Computed values

When the (110) surface of FeVTa2 (Fm-3m) (6.5 Å thick film) is calculated with HISS, the average DOS within approximately ±0.2 eV of the Fermi level is 0.548 states/eV per atom.
We ran r2SCAN+SOC on the (10-11) surface of Ag2Pt3 (R-3m) (4.8 Å thick film) and found that its average DOS within approximately ±0.2 eV of the Fermi level is 0.852 states/eV per atom.